DFT results

- a free-standing (001) film of 8 cation layers cut from polar orthorhombic (Pca21) Hf0.5Zr0.5O2, polar axis c, Hf and Zr in alternate planes, with 2 H2O taken up on each face per 26 Å² cell, faces named by its polarization as cut: one-shot HSE06 on r2SCAN+rVV10 orbitals and geometries (remark: the same calculation in r2SCAN+rVV10 missed its lab check; the film left that phase as it relaxed, and what it became depends on the search; rough, as the bare film leaves this phase) ΔE per adsorbed H₂O with respect to the clean film (negative when adsorption is favored) -1.208 eV
- unsupported 8-cation-layer (101) slab cleaved from ferroelectric o-ZrO₂ (Pca21), polar axis along c, 2 H₂O adsorbed on each surface and 1 H⁺ transferred from the positive to the negative surface per 37 Å² cell: r2SCAN on r2SCAN+rVV10 geometries (remark: not checked against measurements; the bare film is only metastable) energy change per cell on H₂O uptake, relative to the bare film (negative if favourable) -7.804 eV